Calculated properties

Cd<sub>2</sub>TiGeO<sub>6</sub> (R3, #146) was studied in PBE, where its orientationally averaged effective hole mass (harmonic average) equals 1.280 m_0.

Within rSCAN, GeSiO<sub>4</sub> (C2, #5) (-1% uniaxial deformation along [001]) (remark: doubtful) is found to have an orientationally averaged effective hole mass (harmonic average) of 4.149 m_0.

CaPbF4 (P4/nmm) was studied in r²SCAN+D3(BJ), where its orientationally averaged effective hole mass (harmonic average) equals 2.460 m_0.

Within vdW-DF-cx, Mg5S4Se (R3m) is found to have an orientationally averaged effective hole mass (harmonic average) of 0.750 m_0.

Zr<sub>3</sub>Ge<sub>3</sub>N<sub>8</sub> (C2, #5) was studied in AM05, where its orientationally averaged effective hole mass (harmonic average) equals 0.956 m_0.

Within LDA, Na<sub>3</sub>H<sub>6</sub>TaO<sub>7</sub> (R3, #146) ((0001) plane strained biaxially by +1.6%) (remark: doubtful) is found to have an orientationally averaged effective hole mass (harmonic average) of 5.138 m_0.

bismuth iron aluminum oxide (BiFe<sub>2</sub>AlO<sub>6</sub>) (R3, #146) was studied in PBEsol+U (remark: doubtful), where its orientationally averaged effective hole mass (harmonic average) equals 4.828 m_0.

Within r2SCAN, SrCaAsI (Pmm2, #25) ((001) plane strained biaxially by -0.5%) is found to have an orientationally averaged effective hole mass (harmonic average) of 0.917 m_0.